r2SCAN+rVV10 predicts that In₂TeSe₄ in I4/m, #87 has a formation enthalpy of -0.49 eV atom⁻¹.

r2SCANh predicts that Sr₄As₂O in I4/mmm, #139 has a formation enthalpy of -1.87 eV atom⁻¹.

r2SCAN meta-GGA predicts that CmO2 in Fm-3m has a formation enthalpy of -3.03 eV atom⁻¹.

r2SCAN meta-GGA gives LaPtSi₂ in Cmcm, #63 a formation enthalpy of -1.10 eV atom⁻¹.